Calculated properties

According to r²SCAN+rVV10, Ag3Br8Os (space group #21) has a nearest-neighbour Os–Br distance of 2.48 angstrom and a nearest-neighbour Ag–Br distance of 2.65 angstrom. According to r2SCAN, Mn4Sn7Tm4 (space group #139) has a nearest-neighbour Mn–Sn distance of 2.78 angstrom, a first-neighbor distance r(Sn–Sn) of 2.88 angstrom and a nearest-neighbour Tm–Sn distance of 2.99 angstrom. At the r²SCAN+rVV10 level, GeMoTe6 (space group #12) shows a nearest-neighbour Ge–Mo distance of 2.64 angstrom, a nearest-neighbour Ge–Te distance of 2.71 angstrom, a nearest-neighbour Mo–Te distance of 2.81 angstrom and a first-neighbor distance r(Te–Te) of 2.86 angstrom. According to r2SCAN, Ir5La8Ru (space group #82) has a nearest-neighbour La–Ru distance of 2.82 angstrom and a nearest-neighbour La–Ir distance of 2.86 angstrom. At the r2SCAN level, Be2F8HgK (space group #12) shows a nearest-neighbour Be–F distance of 1.48 angstrom, a nearest-neighbour Hg–F distance of 2.07 angstrom and a nearest-neighbour K–F distance of 2.69 angstrom. At the r2SCAN level, AsC2SZr4 (space group #187) shows a nearest-neighbour Zr–C distance of 2.34 angstrom, a nearest-neighbour Zr–S distance of 2.70 angstrom and a nearest-neighbour Zr–As distance of 2.75 angstrom. At the r2SCAN level, Ra3Sc2UO9 (space group P-3m1) shows a nearest-neighbour Sc–O distance of 2.06 angstrom, a nearest-neighbour U–O distance of 2.09 angstrom and a nearest-neighbour Ra–O distance of 2.94 angstrom. At the r2SCAN level, Au2GaMg5 (space group #55) shows a nearest-neighbour Mg–Ga distance of 2.74 angstrom and a nearest-neighbour Mg–Au distance of 2.79 angstrom. At the r2SCAN level, K2Y4Cu4Se9 (space group C2/m) shows a nearest-neighbour Cu–Se distance of 2.44 angstrom, a nearest-neighbour Y–Se distance of 2.80 angstrom and a nearest-neighbour K–Se distance of 3.27 angstrom. According to r²SCAN+U, CaFe4O12Sr3 (space group #38) has a nearest-neighbour Fe–O distance of 1.91 angstrom, a nearest-neighbour Ca–O distance of 2.51 angstrom and a nearest-neighbour Sr–O distance of 2.60 angstrom. At the r²SCAN+rVV10 level, BiLa3Sb2 (space group #71) shows a nearest-neighbour La–Sb distance of 3.26 angstrom and a nearest-neighbour La–Bi distance of 3.28 angstrom. At the r²SCAN+rVV10 level, CeCsTe2 (space group #194) shows a nearest-neighbour Ce–Te distance of 3.22 angstrom and a nearest-neighbour Cs–Te distance of 3.81 angstrom. According to r2SCAN, Ni2O4Rb5 (space group #2) has a nearest-neighbour Ni–O distance of 1.75 angstrom and a nearest-neighbour Rb–O distance of 2.77 angstrom. According to r2SCAN, CaLaPd2 (space group #123) has a nearest-neighbour La–Pd distance of 3.10 angstrom and a nearest-neighbour Ca–Pd distance of 3.13 angstrom. According to r2SCAN, AlF5Tl2 (space group #63) has a nearest-neighbour Al–F distance of 1.79 angstrom and a nearest-neighbour Tl–F distance of 2.90 angstrom. At the r²SCAN+rVV10 level, Ba2LaSe4Y (space group #10) shows a nearest-neighbour Y–Se distance of 2.93 angstrom, a nearest-neighbour La–Se distance of 3.03 angstrom and a nearest-neighbour Ba–Se distance of 3.20 angstrom. According to r2SCAN, Ag4CuMg5 (space group #123) has a nearest-neighbour Mg–Cu distance of 2.75 angstrom and a nearest-neighbour Mg–Ag distance of 2.84 angstrom. According to r2SCAN, C12Co8La20Te7 (space group #225) has a nearest-neighbour Co–C distance of 1.88 angstrom, a nearest-neighbour La–C distance of 2.57 angstrom and a nearest-neighbour La–Te distance of 3.38 angstrom. At the r2SCAN level, Au4Ba (space group #139) shows a first-neighbor distance r(Au–Au) of 2.64 angstrom and a nearest-neighbour Ba–Au distance of 3.54 angstrom. At the r2SCAN level, Ga3IrLa4 (space group #25) shows a nearest-neighbour Ir–Ga distance of 2.63 angstrom, a first-neighbor distance r(Ga–Ga) of 2.66 angstrom, a nearest-neighbour La–Ir distance of 2.95 angstrom and a nearest-neighbour La–Ga distance of 3.14 angstrom. At the r2SCAN level, DyPd2Si2 (space group #139) shows a first-neighbor distance r(Si–Si) of 2.32 angstrom, a nearest-neighbour Pd–Si distance of 2.45 angstrom and a nearest-neighbour Dy–Si distance of 3.14 angstrom. At the r2SCAN level, AlGa2Sc3 (space group #123) shows a nearest-neighbour Sc–Ga distance of 2.88 angstrom and a nearest-neighbour Sc–Al distance of 2.92 angstrom. At the r²SCAN+rVV10 level, As2CuSr2 (space group #12) shows a nearest-neighbour Cu–As distance of 2.39 angstrom and a nearest-neighbour Sr–As distance of 3.16 angstrom. According to r2SCAN, GeMn2Pt (space group #123) has a nearest-neighbour Mn–Ge distance of 2.73 angstrom and a nearest-neighbour Mn–Pt distance of 2.73 angstrom.